First-principles data

- methylated a-SiO$_{2}$ (SiOCH model) with 2.8 Si-CH$_{3}$ and 1.4 OH per nm², reaction triazole → C2H2N3* + H* (by N-H scission, opening one of the surface's Si-O bonds; triazole = 1,2,4-triazole), 1.45 nm² surface unit cell, gas-phase pressure of 10 Pa: transition-state theory on rev-vdW-DF2//r2SCAN+rVV10 (remark: this method missed its lab check on sticking probabilities; one patch of a glass that a learned potential made; the product can fall back, so it assumes a further step that takes 1 s; the slab may have a lower form; with estimated vibrations) lg(r$_{net}$ / s⁻¹) per site, competing pathways excluded, T = 150 °C -19.9, lg(r$_{net}$ / s⁻¹) per site, competing pathways excluded, T = 250 °C -18.8, lg(r$_{net}$ / s⁻¹) per site, competing pathways excluded, T = 350 °C -18.1, lg(r$_{net}$ / s⁻¹) per site, competing pathways excluded, T = 450 °C -17.5